Relaxed structures from a DFT study of Ti at the Σ3 (112)[1-10] symmetric tilt grain boundary in fcc Rh

They can include metastable forms and reference structures, such as a clean host or a free molecule. Learned potentials proposed many of the starting structures, and made any amorphous part.

A bicrystal and its third vector (Rh127Ti), relaxed in r2SCAN:
128
Lattice="5.3749 6.5829 -0.0016 -5.3749 6.5829 -0.0016 0 -0.006 25.2436" pbc="T T T"
Rh 0.67 1.583 0.535
Rh -2.017 8.166 0.535
Rh 0.672 8.166 0.535
Rh 3.358 8.168 0.536
Rh 2.016 6.038 1.34
Rh 4.7 6.038 1.342
Rh -3.362 6.037 1.35
Rh -0.672 6.037 1.35
Rh -2.017 3.814 1.979
Rh 0.671 3.814 1.969
Rh -2.017 10.4 1.973
Rh 0.67 10.397 1.969
Rh -0.673 1.644 2.823
Rh -3.36 8.23 2.813
Rh -0.673 8.23 2.815
Rh 2.015 8.226 2.821
Rh -4.697 6.029 3.626
Rh -2.017 6.026 3.646
Rh 0.664 6.029 3.625
Rh 3.358 6.023 3.646
Rh -0.67 3.835 4.341
Rh 2.018 3.837 4.334
Rh -0.676 10.42 4.334
Rh 2.012 10.418 4.34
Rh -2.017 8.213 5.145
Rh 0.671 1.651 5.158
Rh 0.671 8.234 5.158
Rh 3.358 8.221 5.163
Rh -3.363 6.041 5.957
Rh -0.67 6.041 5.957
Rh 2.021 6.038 5.963
Rh 4.696 6.038 5.965
Rh -2.017 3.836 6.673
Rh 0.687 3.859 6.662
Rh -2.017 10.425 6.667
Rh 0.654 10.442 6.662
Rh -0.679 1.634 7.481
Rh -3.363 8.226 7.472
Rh -0.671 8.226 7.474
Rh 2.021 8.217 7.48
Rh -4.725 6.035 8.286
Rh -2.017 6.038 8.293
Rh 0.692 6.035 8.285
Ti 3.358 6.025 8.348
Rh -0.671 3.845 8.979
Rh 2.016 3.854 8.967
Rh -0.675 10.437 8.967
Rh 2.012 10.428 8.978
Rh 0.656 1.619 9.812
Rh -2.017 8.23 9.801
Rh 0.685 8.201 9.812
Rh 3.358 8.213 9.802
Rh 1.996 6.067 10.65
Rh -3.356 6.058 10.655
Rh -0.678 6.058 10.655
Rh 4.72 6.067 10.651
Rh -2.017 3.844 11.287
Rh 0.668 3.831 11.272
Rh -2.017 10.429 11.262
Rh 0.673 10.414 11.272
Rh -0.678 1.711 12.097
Rh -3.363 8.29 12.084
Rh -0.67 8.29 12.085
Rh 2.02 8.294 12.096
Rh -3.363 4.982 13.165
Rh -0.67 4.982 13.165
Rh 2.019 4.97 13.164
Rh -0.678 11.553 13.164
Rh -4.705 7.11 13.963
Rh -2.017 7.114 13.963
Rh 0.671 7.11 13.964
Rh 3.358 7.107 13.965
Rh 2.013 2.745 14.601
Rh -0.675 2.751 14.604
Rh -0.672 9.328 14.601
Rh 2.016 9.334 14.602
Rh -2.017 4.923 15.445
Rh 0.67 4.92 15.441
Rh 3.358 4.92 15.447
Rh 0.672 11.503 15.441
Rh -3.361 7.124 16.266
Rh -0.673 7.124 16.267
Rh 2.014 7.124 16.266
Rh 4.702 7.124 16.266
Rh -2.017 2.73 16.963
Rh 0.671 2.73 16.962
Rh -2.017 9.312 16.963
Rh 0.671 9.313 16.962
Rh -3.36 4.916 17.777
Rh -0.673 4.916 17.777
Rh 2.014 4.916 17.773
Rh -0.673 11.499 17.773
Rh -4.705 7.109 18.577
Rh -2.017 7.11 18.578
Rh 0.671 7.109 18.579
Rh 3.358 7.109 18.578
Rh -0.673 2.73 19.292
Rh 2.014 2.731 19.29
Rh -0.673 9.314 19.29
Rh 2.015 9.313 19.29
Rh -2.017 4.924 20.097
Rh 0.671 4.925 20.095
Rh 3.358 4.924 20.096
Rh 0.671 11.507 20.095
Rh -3.36 7.111 20.907
Rh -0.674 7.111 20.909
Rh 2.014 7.11 20.909
Rh 4.702 7.11 20.909
Rh -2.017 2.716 21.601
Rh 0.671 2.717 21.599
Rh -2.017 9.3 21.598
Rh 0.671 9.3 21.599
Rh -3.36 4.921 22.431
Rh -0.674 4.921 22.431
Rh 2.015 4.92 22.428
Rh -0.673 11.503 22.428
Rh -4.705 7.089 23.27
Rh -2.017 7.09 23.273
Rh 0.672 7.089 23.272
Rh 3.358 7.09 23.272
Rh -0.672 2.73 23.899
Rh 2.015 2.729 23.897
Rh -0.673 9.311 23.897
Rh 2.014 9.313 23.897
Rh -2.017 4.86 24.714
Rh 0.671 4.858 24.71
Rh 3.358 4.858 24.711
Rh 0.671 11.441 24.71

A bicrystal and its third vector (Rh63Ti), relaxed in r2SCAN:
64
Lattice="5.3749 0 0 2.6874 6.5829 -0.0049 -0.0002 -0.0189 25.2488" pbc="T T T"
Rh 0.672 1.593 0.534
Rh 3.36 1.586 0.534
Rh 4.704 6.043 1.341
Rh 7.39 6.043 1.341
Rh 3.359 3.823 1.963
Rh 6.047 3.82 1.975
Rh 2.018 1.652 2.817
Rh 4.701 1.652 2.818
Rh 3.36 6.038 3.606
Rh 6.047 6.032 3.641
Rh 2.016 3.845 4.337
Rh 4.703 3.845 4.338
Rh 0.672 1.632 5.151
Rh 3.359 1.655 5.166
Rh 4.707 6.047 5.962
Rh 7.387 6.047 5.962
Rh 3.359 3.85 6.669
Rh 6.047 3.884 6.663
Rh 2.022 1.641 7.478
Rh 4.697 1.641 7.478
Rh 3.359 6.044 8.291
Ti 6.047 6.02 8.345
Rh 2.018 3.855 8.971
Rh 4.701 3.855 8.971
Rh 3.359 1.585 9.814
Rh 6.047 1.65 9.799
Rh 4.692 6.065 10.656
Rh 7.402 6.065 10.656
Rh 3.359 3.84 11.284
Rh 6.047 3.843 11.261
Rh 2.013 1.713 12.094
Rh 4.706 1.713 12.094
Rh 4.707 4.953 13.176
Rh 7.387 4.953 13.176
Rh 0.672 0.508 13.961
Rh 3.359 0.509 13.956
Rh 2.016 2.726 14.613
Rh 4.703 2.726 14.613
Rh 6.047 4.903 15.449
Rh 3.359 4.902 15.451
Rh 2.015 0.522 16.266
Rh 4.703 0.522 16.266
Rh 3.359 2.708 16.969
Rh 6.047 2.709 16.969
Rh 2.015 4.895 17.779
Rh 4.704 4.895 17.779
Rh 0.672 0.505 18.581
Rh 3.359 0.506 18.581
Rh 2.016 2.709 19.295
Rh 4.703 2.709 19.295
Rh 3.359 4.903 20.101
Rh 6.047 4.903 20.098
Rh 2.016 0.506 20.912
Rh 4.703 0.506 20.912
Rh 3.359 2.695 21.603
Rh 6.047 2.694 21.605
Rh 2.015 4.897 22.433
Rh 4.704 4.897 22.433
Rh 0.672 0.485 23.275
Rh 3.359 0.484 23.275
Rh 2.017 2.706 23.901
Rh 4.702 2.706 23.901
Rh 3.359 4.835 24.712
Rh 6.047 4.836 24.715

A bicrystal and its third vector (Rh31Ti), relaxed in r2SCAN:
32
Lattice="2.6874 0 0 0 6.5829 -0.0043 -0.0004 -0.0164 25.2574" pbc="T T T"
Rh 0.67 1.582 0.534
Rh 2.014 6.036 1.344
Rh 0.67 3.814 1.965
Rh 2.014 1.647 2.821
Rh 0.67 6.034 3.614
Rh 2.014 3.842 4.336
Rh 0.67 1.626 5.171
Rh 2.014 6.04 5.984
Rh 0.67 3.882 6.661
Rh 2.014 1.625 7.493
Ti 0.67 6.046 8.339
Rh 2.014 3.899 8.954
Rh 0.67 1.633 9.816
Rh 2.014 6.106 10.632
Rh 0.67 3.88 11.268
Rh 2.014 1.75 12.104
Rh 2.014 4.94 13.192
Rh 0.67 0.507 13.952
Rh 2.014 2.719 14.636
Rh 0.67 4.903 15.463
Rh 2.014 0.523 16.268
Rh 0.67 2.708 16.984
Rh 2.014 4.895 17.79
Rh 0.67 0.503 18.586
Rh 2.014 2.706 19.308
Rh 0.67 4.903 20.11
Rh 2.014 0.505 20.92
Rh 0.67 2.693 21.616
Rh 2.014 4.897 22.443
Rh 0.67 0.484 23.283
Rh 2.014 2.706 23.913
Rh 0.67 4.834 24.723
